DFT results

PBE gives the (11-20) surface plane of La3O6Y (#156) (3.8 Å thick film) (remark: doubtful: it includes the strain energy of another functional's geometry) an E_surf of 0.87 J m-2.
SevenNet-l3i5 (machine-learned potential) predicts that the (100) surface of TiW (Cmmm) (9.4 Å film) has an E_surf of 2.73 J m-2.
PBE gives the (1 0 0) surface plane of Al2As3Ga3Sb2 (#119) (4.2 Å thick film) an E_surf of 0.43 J m-2.
PBE predicts that the (110) surface of MgLiSn (F-43m) (4.5 Å film) (remark: doubtful: it includes the strain energy of another functional's geometry) has an E_surf of 0.48 J m-2.
r2SCAN+D4 gives the (0 1 0) surface plane of Al2GaLi3O6 (#12) (8.5 Å thick film) an E_surf of 2.36 J m-2.
PBE gives the (0 1 0) surface plane of MoPt2-type Pt2V (7.6 Å thick film) (remark: doubtful: it includes the strain energy of another functional's geometry) an E_surf of 2.84 J m-2.
r²SCAN gives the (010) surface of VGeSn (Fdd2) (4.5 Å film) (remark: doubtful: it includes the strain energy of another functional's geometry) an E_surf of 0.97 J m-2.
EAM (force field) predicts that the (0001) surface plane of hcp Cu (#194) (6.4 Å thick film) has an E_surf of 1.84 J m-2. Experimentally, Cu (Fm-3m) has a mean surface energy of 1.65 J/m² (solid-vapor).